Within binary-encounter-Bethe (BEB) theory on Hartree-Fock orbitals with an ωB97M-V threshold, gaseous AlCl2(NEtMe) (name: dichloro(ethylmethylamido)aluminium) (remark: not checked against measurements) is found to have a total electron impact ionisation cross-section at 10 eV of 0.196 Å², a total electron impact ionisation cross-section at 12 eV of 0.516 Å², a total electron impact ionisation cross-section at 15 eV of 2.02 Å², a total electron impact ionisation cross-section at 20 eV of 6.29 Å², a total electron impact ionisation cross-section at 30 eV of 12.4 Å² and a total electron impact ionisation cross-section at 50 eV of 17.5 Å².
gaseous ZnMe(iBu) (name: isobutyl(methyl)zinc) was studied in binary-encounter-Bethe (BEB) theory on Hartree-Fock orbitals with an ωB97M-V threshold (remark: not checked against measurements), where its total electron impact ionisation cross-section at 10 eV equals 0.191 Å², its total electron impact ionisation cross-section at 12 eV equals 0.604 Å², its total electron impact ionisation cross-section at 15 eV equals 2.12 Å², its total electron impact ionisation cross-section at 20 eV equals 5.76 Å², its total electron impact ionisation cross-section at 30 eV equals 11.1 Å² and its total electron impact ionisation cross-section at 50 eV equals 15.6 Å².
Within binary-encounter-Bethe (BEB) theory on Hartree-Fock orbitals with an ωB97M-V threshold, gaseous AsCl (name: arsenic monochloride) (remark: not checked against measurements) is found to have a total electron impact ionisation cross-section at 10 eV of 0.243 Å², a total electron impact ionisation cross-section at 12 eV of 0.723 Å², a total electron impact ionisation cross-section at 15 eV of 1.78 Å², a total electron impact ionisation cross-section at 20 eV of 3.61 Å², a total electron impact ionisation cross-section at 30 eV of 5.79 Å² and a total electron impact ionisation cross-section at 50 eV of 7.20 Å².
gaseous SiMe3(OMe) (name: methoxytrimethylsilane) was studied in binary-encounter-Bethe (BEB) theory on Hartree-Fock orbitals with an ωB97M-V threshold (remark: not checked against measurements), where its total electron impact ionisation cross-section at 10 eV equals 0.0229 Å², its total electron impact ionisation cross-section at 12 eV equals 0.312 Å², its total electron impact ionisation cross-section at 15 eV equals 1.34 Å², its total electron impact ionisation cross-section at 20 eV equals 4.86 Å², its total electron impact ionisation cross-section at 30 eV equals 10.2 Å² and its total electron impact ionisation cross-section at 50 eV equals 14.8 Å².